Calculated properties

PET-OMat-S (machine-learned potential) predicts that Rh3Mn2Li (space group P4/mmm) (remark: without LO-TO splitting) has a top zone-centre optical mode of 450 cm^-1.

HSE12s predicts that CrW4NbTiTa (space group R-3m) (R-3m order with 0% unlike pairs) has a calculated bandgap energy of 0.00 eV.